Calculated properties

Hg5S3Se2 in R3m
functional: r2SCAN
remark: doubtful: it includes the strain energy of another functional's geometry
formation energy from the elements: -0.20 eV atom⁻¹